Calculated properties

Within DD-r2SCAN, the P_Si-V_O complex in quartz (SiO2) (space group #154) (net spin 0 μB at charge +3 and 1 μB at charge +2, in a metastable form at charge +2) (remark: it has rearranged away from the named sites; the pair isn't bound at some charges; an unsure charge correction; other motions may carry the capture; the carrier changes its orbital on the way; such barriers missed their lab check, and real ones can be far lower) is found to have a Marcus capture barrier (electron capture at charge +3) of 1.16 eV.
The etch step NF3(g) → F (on 1 Ti) + NF2 (on 1 Ti) (NF3 breaking its N-F bond) on clean TiC(100) surface (1.21 nm² cell) was studied in r2SCAN+rVV10 (remark: a structure isn't fully relaxed), where its Bader charge of the reacting Ti atom at the transition state equals 1.84 e, its Bader charge of the reacting C atom at the transition state equals -1.71 e, its Bader charge of the reacting N atom at the transition state equals 0.80 e and its Bader charge of the reacting F atom at the transition state equals -0.44 e.
Within r2SCAN-D4//ωB97X-D3(BJ), gaseous LaI2 (name: lanthanum diiodide) (remark: not checked against measurements) is found to have an adiabatic ionization energy of 5.92 eV and an adiabatic electron affinity of 1.44 eV.
Within scalar-relativistic CCSD(T), an isolated neutral O–I atom pair (lowest electronic state found, relative to the separate atoms) (remark: not checked against measurements) is found to have an interaction energy (0.5 Å apart) of 858.1 eV, an interaction energy (0.6 Å apart) of 486.3 eV, an interaction energy (0.7 Å apart) of 293.2 eV, an interaction energy (0.8 Å apart) of 184.8 eV, an interaction energy (0.9 Å apart) of 117.3 eV and an interaction energy (1 Å apart) of 71.17 eV.
NiAs-type RhTe ((11-20) top surface, current in that plane and perpendicular to [0001], single crystal with fully diffuse surfaces) was studied in r2SCAN + a Boltzmann size-effect model (remark: not checked against measurements; its bulk resistivity comes from a calculation that missed its lab check), where its square-wire resistivity at 295 K (5 nm wide) equals 57.0 μΩ cm, its square-wire resistivity at 295 K (10 nm wide) equals 41.9 μΩ cm and its square-wire resistivity at 295 K (20 nm wide) equals 34.6 μΩ cm.
the reactant complex of the gas-phase abstraction Ir(acac)(cod) + H → Ir(cyclo[CH2CH2CHCHCH2CHCHCH])(acac) + H2 (doublet; acac: acetylacetonate, cod: 1,5-cyclooctadiene) was studied in ωB97X-D3(BJ), where its entropy at 298 K and 1 bar relative to the separated reactants equals -99.5 J/(mol K), its Ir-H distance (additional bond between the two reactants) equals 1.64 Å, its Ir-H Mayer bond order (additional bond between the two reactants) equals 0.85, its total Hirshfeld charge on the first reactant's atoms equals 0.07 e and its net spin population on the first reactant's atoms equals 0.84.
Tricarbonyl(1,3-cyclohexadiene)ruthenium adsorbed on a full inhibitor layer of acetylacetone (enol) (bound by Hacac + NH2* → C5H7O2* + NH3; 3.4 per nm²), less one molecule per cell, on a-Si3N4 with 4.3 NH2/nm² and 4.3 NH/nm² (1.16 nm² cell) was studied in rev-vdW-DF2//r2SCAN+rVV10 (remark: not checked against measurements; one patch of a glass that a learned potential made; the slab has a lower form), where its molecular adsorption energy (negative if bound) equals -0.68 eV.
An O atom (bonded to 2 In, 1 Ga and 1 Zn; 3.29 Å from the defect) at an O vacancy (charge 0; the missing O was bonded to 2 In and 1 Ga; nearest metals In at 1.7 Å, In at 2.3 Å, Ga at 2.4 Å, Ga at 3.1 Å and Zn at 3.5 Å) in amorphous In-Ga-Zn oxide (In:Ga:Zn = 3:1:2) was studied in LAK on r2SCAN geometries (remark: such values missed their lab check; a learned potential made the glass; it may ionize in a larger cell; the sign means little, as η is near 1), where its quadrupole coupling C_Q of ¹⁷O equals -1.69 MHz.
the gas-phase reaction Ge(CH2tBu)Cl3 → GeCl3 + CH2tBu was studied in PBE0-D3(BJ), where its Ge-C distance to the leaving ligand in the reactant equals 1.939 Å, its total Wiberg-Mayer bond order to the leaving ligand equals 0.88, its relaxed force constant of the bond that breaks equals 248 N/m, its Bader charge on the leaving ligand in the reactant equals -0.19 e and its electronic dissociation energy to unrelaxed fragments equals 352 kJ/mol.
CH3 on Mo(110) (1.12 nm² cell) was studied in rev-vdW-DF2 (remark: a forced packing, past saturation), where its mean adsorption energy per adsorbate (negative if bound) (11.6 per nm²) equals -1.77 eV.
Pt2Si3 (space group #194) was studied in optB88-vdW//rev-vdW-DF2 (remark: not checked against measurements; has imaginary modes), where its harmonic free energy of formation at 200 °C equals -0.449 eV/atom, its harmonic free energy of formation at 300 °C equals -0.453 eV/atom and its harmonic free energy of formation at 400 °C equals -0.457 eV/atom.
Within harmonic transition-state theory on RPBE//rev-vdW-DF2, WOBr2(ads) → WOBr(ads) + Br(ads) on the W(110) surface (remark: an earlier saddle may be higher) is found to have a log10 of the forward rate constant in s⁻¹ (200 °C) of 13.0, a log10 of the forward rate constant in s⁻¹ (300 °C) of 13.1, a log10 of the forward rate constant in s⁻¹ (400 °C) of 13.1 and a log10 of the backward rate constant in s⁻¹ (300 °C, per site at unit coverages) of 3.0.
Within PBE0-D3(BJ)//ωB97X-D3(BJ), gaseous Ta(NH2) (name: amidotantalum) is found to have an electronic energy of the quintet relative to the triplet of 0.14 eV.
CuS2 (space group #58) was studied in r2SCAN + Boltzmann transport (remark: this method missed its lab check), where its phonon-limited resistivity at 295 K (along a) equals 17.1 μΩ cm, its phonon-limited resistivity at 295 K (along b) equals 25.8 μΩ cm, its phonon-limited resistivity at 295 K (along c) equals 24.4 μΩ cm and its phonon-limited resistivity at 295 K (averaged over directions) equals 21.7 μΩ cm.
Within r2SCAN meta-GGA, Mg-Ta co-doped wurtzite AlN with 8.33% Mg and 4.17% Ta on the cation sites (stress-free, one quasi-random Al42Mg4Ta2N48 cell) (remark: not checked against measurements) is found to have a lattice constant a of 3.145 Å and a lattice constant c of 5.007 Å.
the monocation [Ni(OH)2(H2O)4]⁺ in water solution (octahedral, doublet) was studied in ωB97M-V/SMD//B3LYP-D4 with 12 explicit outer waters, where its mean total intrinsic atomic orbital charge on the outer waters equals 0.27 e.